- tetragonal GeI₄Na₂ [I4/mmm]: GW (G₀W₀@HSE06) calculated direct gap Eg,dir 1.553 eV
- C6H12N2O4 [P-1]: rVV10 calculated direct gap Eg,dir 3.031 eV